{"formula": "Bi₂Te", "sg": "P-3m1", "case": "Sn substituting for Bi (Sn_Bi) (site 2 of 3), substituted fraction x = 1/24", "xc": "r²SCAN+D3(BJ)", "unit-cell parameter a [angstrom]": 4.447, "length of lattice vector c [angstrom]": 18.27, "doped-site bond distance d_avg, averaged over the 6 nearest neighbours [angstrom]": 3.157, "relative change in volume per atom [%]": -0.760}
{"formula": "InAl₂NP₂", "sg": "Imm2", "xc": "r2SCAN meta-GGA", "unit-cell parameter a [angstrom]": 3.771, "unit cell dimension b [angstrom]": 11.07, "length of lattice vector c [angstrom]": 5.258}
{"formula": "CdZn₅S₅Se", "sg": "Cm", "case": "neutral Se on the S site (Se_S) (site 1 of 5), 36-atom supercell, elemental reference states", "xc": "HSE06 hybrid DFT", "remark": "doubtful: it includes the strain energy of another functional's geometry", "formation enthalpy [eV]": 0.30}
{"formula": "Mg3LaY2Ag3", "sg": "Amm2", "xc": "r2SCAN meta-GGA", "density of electronic states g(E) within roughly 0.4 eV on either side of the Fermi level [states/eV per atom]": 0.795, "mixing energy relative to MgLaAg and MgYAg in the P-62m structure [meV/atom]": 6.514}